DFT results

Task: estimate the r²SCAN result for Ba₂Ag₃InGe₄ in P-4m2.
Answer: 5p orbital population per Ba atom (occupied states) 6.0, normalized first moment of the occupied Ba 5p projected density of states about EF -13.54 eV, 4d orbital population per Ag atom (occupied states) 9.8, normalized first moment of the occupied Ag 4d projected density of states about EF -5.06 eV, 5s orbital population per In atom (occupied states) 1.1 and normalized first moment of the occupied In 5s projected density of states about EF -6.07 eV

Q: What does r2SCAN+rVV10 give for Sr₆Rh₂NI₃ in C2/m?
A: The 4d orbital population per Rh atom (occupied states) is 9.2, the occupied Rh 4d band center relative to the valence band maximum is -0.73 eV, the 2p orbital population per N atom (occupied states) is 4.8, the occupied N 2p band center relative to the valence band maximum is -1.24 eV, the 5p orbital population per I atom (occupied states) is 5.7 and the occupied I 5p band center relative to the valence band maximum is -4.02 eV.

Q: What does r²SCAN give for TiCrSi in Pnma?
A: The 3d orbital population per Ti atom (occupied states) is 3.0, the normalized first moment of the occupied Ti 3d projected density of states about EF is -1.81 eV, the 3d orbital population per Cr atom (occupied states) is 5.2, the normalized first moment of the occupied Cr 3d projected density of states about EF is -2.14 eV, the 3p orbital population per Si atom (occupied states) is 3.1 and the normalized first moment of the occupied Si 3p projected density of states about EF is -3.38 eV.

Q: What does r2SCAN+rVV10 give for Na₂UHf₂Te₆ in C2/m?
A: The 6d orbital population per U atom (occupied states) is 2.4, the 5f orbital population per U atom (occupied states) is 3.1, the normalized first moment of the occupied U 5f projected density of states about EF is -0.92 eV, the 5d orbital population per Hf atom (occupied states) is 2.8, the 5s orbital population per Te atom (occupied states) is 1.7 and the normalized first moment of the occupied Te 5s projected density of states about EF is -11.82 eV.

Task: estimate the r2SCAN+rVV10 result for FeTa4Te4 in Pbam.
Answer: 3d orbital population per Fe atom (occupied states) 6.8, normalized first moment of the occupied Fe 3d projected density of states about EF -2.50 eV, 5d orbital population per Ta atom (occupied states) 4.0, normalized first moment of the occupied Ta 5d projected density of states about EF -2.63 eV, 5s orbital population per Te atom (occupied states) 1.8 and normalized first moment of the occupied Te 5s projected density of states about EF -11.44 eV

Task: estimate the r2SCAN+rVV10 result for C₁₀H₁₈CdN₄O₈ in C2/m.
Answer: 2p orbital population per C atom (occupied states) 2.6, occupied C 2p band center relative to the valence band maximum -4.51 eV, 2p orbital population per O atom (occupied states) 4.9 and occupied O 2p band center relative to the valence band maximum -3.41 eV

Task: estimate the r²SCAN result for LaFeRhSi₂ in I-4m2.
Answer: 4d orbital population per Rh atom (occupied states) 8.4, normalized first moment of the occupied Rh 4d projected density of states about EF -3.30 eV, 3p orbital population per Si atom (occupied states) 2.9 and normalized first moment of the occupied Si 3p projected density of states about EF -3.37 eV

Task: estimate the r²SCAN result for Mg5Pt in Cmcm.
Answer: 5d orbital population per Pt atom (occupied states) 9.6 and normalized first moment of the occupied Pt 5d projected density of states about EF -3.46 eV

Q: What does r²SCAN give for HfTiSnO₆ in P4₂nm?
A: The 5p orbital population per Sn atom (occupied states) is 0.8, the occupied Sn 5p band center relative to the valence band maximum is -4.30 eV, the 2p orbital population per O atom (occupied states) is 5.0 and the occupied O 2p band center relative to the valence band maximum is -2.55 eV.

Task: estimate the r2SCAN+rVV10 result for C₁₁H₁₁N₅O₅ in P-1.
Answer: 2p orbital population per N atom (occupied states) 3.4 and occupied N 2p band center relative to the valence band maximum -5.72 eV

Task: estimate the r²SCAN result for YbPtGe in Pnma.
Answer: 5d orbital population per Yb atom (occupied states) 1.9, normalized first moment of the occupied Yb 5d projected density of states about EF -3.87 eV, 4f orbital population per Yb atom (occupied states) 13.7, normalized first moment of the occupied Yb 4f projected density of states about EF -0.33 eV, 5d orbital population per Pt atom (occupied states) 8.9 and normalized first moment of the occupied Pt 5d projected density of states about EF -3.65 eV

Q: What does r²SCAN give for CaMnSi in P4/nmm?
A: The 3d orbital population per Mn atom (occupied states) is 5.6, the occupied Mn 3d band center relative to the valence band maximum is -3.35 eV, the 3p orbital population per Si atom (occupied states) is 4.0 and the occupied Si 3p band center relative to the valence band maximum is -2.47 eV.